With HSE06+D3, we obtain for an ultrathin sheet of VSe2 (vanadium selenide) (R3m) (1 layer) an IP of 6.2 eV.